Task: estimate the r2SCAN meta-GGA result for a Ga atom (bonded to 4 O at 1.84 to 1.87 Å) (the higher in coupling of 2 such) in underdense amorphous InGaZnO₄ of density 5.53 g/cm³ (defect-free, quenched sample 4) (remark: such values missed their lab check; a learned potential made the glass; the sign means little, as η is near 1).
Answer: ⁷¹Ga NMR quadrupolar coupling parameter C_Q -10.2 MHz and asymmetry parameter η of the electric field gradient tensor 0.97

Q: What does transition-state theory on rev-vdW-DF2//r2SCAN+rVV10 give for the reaction [C4H4N]* + HfCp(NMe2)3 → NMe2* + [C4H4N]Hf(C5H5)(NMe2)2 (HfCp(NMe2)3 = (cyclopentadienyl)tris(dimethylamido)hafnium) at a full inhibitor layer of pyrrole (bound by pyrrole + OH* → C4H4N* + H2O; 3.3 per nm²) on amorphous HfO₂ with 6.7 OH per 100 Å² of surface (1.19 nm² cell, gas at 10 Pa) (remark: not checked against measurements; an unconfirmed saddle; one patch of a glass that a learned potential made; with estimated vibrations)?
A: The log10 of the net rate per site in s⁻¹ at 150 °C, ignoring competing reactions is -13.6, the log10 of the net rate per site in s⁻¹ at 250 °C, ignoring competing reactions is -12.1 and the log10 of the net rate per site in s⁻¹ at 350 °C, ignoring competing reactions is -11.1.

Q: What does r2SCAN+rVV10 give for wurtzite Al0.75Sc0.25N with In on 12.5% of the cation sites (stress-free, one quasi-random Al30Sc12In6N48 cell)?
A: The average volume per cation is 23.61 Å^3, the c/a lattice parameter ratio is 1.564 and the ⟨u⟩ is 0.3887.

Q: What does harmonic transition-state theory on rev-vdW-DF2 give for the reaction Ir(chd)* + O* → Ir* + cyclo[CH(O)CHCH2CH2CHCH]* on Ir(211) (chd: 1,3-cyclohexadiene) (remark: this method missed its lab check on barriers; the barrier may be far too high, as the path may not begin at the reactant's lowest pose)?
A: The common logarithm of the rate constant of the forward reaction in s⁻¹ per site, at 200 °C and unit coverages is -25.2, the common logarithm of the rate constant of the forward reaction in s⁻¹ per site, at 300 °C and unit coverages is -18.4, the common logarithm of the rate constant of the forward reaction in s⁻¹ per site, at 400 °C and unit coverages is -13.6 and the common logarithm of the rate constant of the back reaction in s⁻¹ per site, at 300 °C and unit coverages is -4.6.